Calculated properties

| crystal | space group | functional | N(EF) [per eV per atom] |
|---|---|---|---|
| Ho | R-3m | DFT-r2SCAN | 0.73 |